Calculated properties

- Sb2OSe2 (space group C2/m): r2SCAN+D4 shear modulus 19 GPa, Young's modulus 46 GPa
- N<sub>33</sub>Sc<sub>7</sub>TaTi<sub>22</sub>W<sub>3</sub> (space group P1): r²SCAN shear modulus 184 GPa, Young's modulus 450 GPa
- CsCu<sub>3</sub>Ge<sub>3</sub>Sc<sub>12</sub>Te<sub>12</sub> (space group P-62m): r²SCAN shear modulus 16 GPa, Young's modulus 41 GPa
- BeCuKSSe<sub>3</sub>Ti (space group Ama2): r²SCAN shear modulus 13 GPa, Young's modulus 33 GPa
- HgIn<sub>2</sub>S<sub>2</sub>Se<sub>4</sub>Si (space group P-4): r2SCAN+rVV10 shear modulus 13 GPa, Young's modulus 34 GPa
- CMoW (space group P31m): r²SCAN shear modulus 166 GPa, Young's modulus 427 GPa
- CSiTh<sub>2</sub> (space group R-3m): r2SCAN+rVV10 shear modulus 44 GPa, Young's modulus 118 GPa
- Hf<sub>2</sub>NO<sub>5</sub>Ta (space group P2<sub>1</sub>/c): r²SCAN shear modulus 114 GPa, Young's modulus 297 GPa
- CuNa<sub>2</sub>PtSn<sub>2</sub> (space group P2<sub>1</sub>/c): r²SCAN shear modulus 21 GPa, Young's modulus 57 GPa
- Hf3TaMo4C8 (space group P2/m): r²SCAN shear modulus 203 GPa, Young's modulus 500 GPa
- HfN<sub>4</sub>ScTi<sub>2</sub> (space group C2/m): r²SCAN shear modulus 187 GPa, Young's modulus 453 GPa
- Al<sub>5</sub>GeSr<sub>5</sub> (space group P-6m2): r2SCAN+rVV10 shear modulus 24 GPa, Young's modulus 60 GPa
- BaLa3Al4O12 (space group Im-3m): r²SCAN shear modulus 100 GPa, Young's modulus 258 GPa
- C<sub>3</sub>Ga<sub>2</sub>Ti<sub>4</sub> (space group R-3m): r²SCAN shear modulus 51.4 GPa, Young's modulus 139 GPa
- La<sub>3</sub>PRu<sub>2</sub>Zn<sub>2</sub> (space group I4/mmm): GGA-PBEsol shear modulus 33 GPa, Young's modulus 87 GPa
- Li<sub>3</sub>MgN<sub>3</sub>Si (space group Pbca): r²SCAN shear modulus 71 GPa, Young's modulus 167 GPa
- CaBiMgTaO6 (space group P21): r²SCAN shear modulus 77 GPa, Young's modulus 198 GPa
- Ge<sub>4</sub>Ni<sub>3</sub>Zn<sub>2</sub> (space group P-3m1): r²SCAN shear modulus 36 GPa, Young's modulus 98 GPa
- Mn<sub>3</sub>O<sub>18</sub>Te<sub>3</sub>Y<sub>2</sub> (space group P321): r2SCAN+rVV10 shear modulus 61 GPa, Young's modulus 156 GPa
- Se<sub>12</sub>SnTh<sub>4</sub>Y<sub>2</sub> (space group C2/m): r2SCAN+rVV10 shear modulus 15 GPa, Young's modulus 39 GPa
- Ag2PbBeS4 (space group I-4): r2SCAN+rVV10 shear modulus 16 GPa, Young's modulus 46 GPa
- B<sub>2</sub>Co<sub>3</sub>Fe<sub>3</sub>Sb (space group P4<sub>2</sub>/mcm): GGA-PBEsol shear modulus 71 GPa, Young's modulus 185 GPa
- Se<sub>4</sub>Sn (space group I-42d): r2SCAN+rVV10 shear modulus 12 GPa, Young's modulus 28 GPa
- As<sub>2</sub>Cd<sub>2</sub>Li<sub>4</sub>S (space group P-3m1): r2SCAN+rVV10 shear modulus 30 GPa, Young's modulus 75 GPa